Calculated properties

reaction Co(Me-amd)* + O* → Co(CH3NC(CH3)NCH2)* + OH* on Co(0001), Me-amd: N,N'-dimethylacetamidinate | rev-vdW-DF2 (remark: this method missed its lab check) | Ea relative to separately adsorbed reactants: 1.31 eV
clean Si(001)-2x1, rebonded SB-stepped, reaction GeH4(g) → GeH3* + H* (dissociative adsorption) at two neighbouring rebonded atoms at a step's foot (bare Si and bare Si), in-plane supercell area 4.73 nm² | r2SCAN+rVV10 (remark: a structure isn't fully relaxed; the steps were kept buckled, though a level form with spins is lower in some methods) | zero-point correction to ΔE_rxn, from the separated reactants to the product: 0.07 eV
amorphous In-Zn oxide (In:Zn = 1:2), O atom (bonded to 2 In and 2 Zn; 2.80 Å from the defect) at an O vacancy holding one H (charge +1; as H on metal; the missing O was bonded to 2 In and 2 Zn; nearest metals Zn at 2.0 Å, Zn at 2.1 Å, In at 2.1 Å, In at 2.4 Å and Zn at 3.4 Å) | r²SCAN (remark: such values missed their lab check; a learned potential made the glass) | C_Q(¹⁷O): 3.48 MHz | asymmetry ηQ of the quadrupole coupling tensor: 0.28
acetylacetone (enol) adsorbed on α-cristobalite SiO2(101) with 4.9 single silanols per nm², molecularly adsorbed at 0.61 per nm² | r2SCAN+rVV10 | distortion energy of the surface on adsorption: 0.23 eV | adsorbate strain energy (distortion/interaction analysis): 0.04 eV | adsorbate-slab interaction energy, excluding deformation energies: -1.28 eV | non-local dispersion part of the adsorption energy: -0.34 eV
wurtzite AlN with Be on 4.17% of the cation sites and Hf on 4.17% of the cation sites, stress-free, one quasi-random Al44Be2Hf2N48 cell | r2SCAN+rVV10 (remark: this method missed its lab check) | kt2 (electromechanical coupling): 8.0 %
clean NiSi(010) (Pnma setting, b the shortest axis), surface Si atom (bonded to 4 Ni and Si, and to C of the adsorbate; 0.2 Å above the adsorbate-free surface's top heavy atom; one of 2 alike) beside reacted AlMe3 (split into C2H6Al (on Ni and Si) and CH3 (on Si)), 0.89 nm⁻² coverage | r2SCAN ΔSCF on r2SCAN+rVV10 geometries (remark: its lab check passed, but had no case like this; the thin slab distorts; the surface is metastable, as it has a lower form; other products may be lower) | binding energy Eb of the silicon 2p3/2 level with respect to the Fermi energy after calibration to one experimental line: 99.24 eV | silicon 2p3/2 core-electron binding energy shift (ΔCEBE) from the same level in the substrate: -0.32 eV | initial-state contribution to the Si 2p3/2 core-level shift relative to the substrate peak: -0.43 eV | core-hole screening contribution to the Si 2p3/2 BE shift relative to the substrate signal: 0.11 eV
gas-phase reaction Te(OtBu)2 → Te(OtBu) + OtBu | a collision-limit estimate on ωB97M-V//PBE0-D3(BJ) (remark: not checked against measurements) | upper-bound log10 k(p→∞) at 200 °C, with k in s⁻¹: -6.1 | upper-bound log10 k(p→∞) at 300 °C, with k in s⁻¹: -1.5 | upper-bound log10 k(p→∞) at 400 °C, with k in s⁻¹: 1.7
O vacancy with 2 added H atoms near the amorphous Al2O3/amorphous InGaZn4O7 interface, within non-crystalline InGaZn4O7, 0.2 Å from interface no. 2 | TASK (remark: one site in one model; shallow levels aren't counted; the passivant doesn't stay bonded at the defect; includes a wider rearrangement of the stack) | lowest-formation-energy charge state with the Fermi level at the valence band edge of amorphous InGaZn4O7: 4 e | q(EF = E_CBM), a-InGaZn4O7: 2 e
interstitial O in a non-crystalline In-Ga-Zn mixed oxide (In:Ga:Zn = 4:2:3 by moles of metal), at a site where it rests at charge 0 as a peroxide ion, with O bonded to Ga at 1.96 Å, Zn at 2.07 Å, and O bonded to Zn at 2.19 Å, In at 2.29 Å, In at 2.37 Å | HISS (remark: a learned potential made the glass; not checked against measurements, and a related check on crystals missed; one site in one model) | charge-state transition level (0/2-) under the CBM: 0.82 eV | charge-state transition level (0/2-) referenced to the VBM: 2.37 eV
a-Al2O3/a-InGaZnO4 stack, mean line of the regular O atoms inside the amorphous Al2O3 in a stack | HSE06 ΔSCF (remark: one small model of the interface; the band offset between the layers probably has the wrong sign) | O 1s binding energy shift relative to the average inside the amorphous InGaZnO4: 0.48 eV
a free-standing (110) film of 5 cation layers cut from tetragonal (P42/nmc) HfO2, indexed on a 3.6 × 3.6 × 5.2 Å cell, bare, held to its symmetry | r2SCAN+rVV10 (remark: this method missed its lab check; keeps its phase only while its symmetry is held) | expansion (+) or contraction (−) of the 1–2 cation layer spacing relative to bulk (numbering starts at the outermost layer, both faces averaged): 2.5 % | expansion (+) or contraction (−) of the 2–3 cation layer spacing relative to bulk (numbering starts at the outermost layer, both faces averaged): 1.2 %
gaseous SnMe3(SiMe3)⁻, doublet, anion of: trimethyl(trimethylsilyl)tin | ωB97X-D3(BJ) (remark: the ion is at best metastable) | max. bond angle C-Sn-Si: 163 deg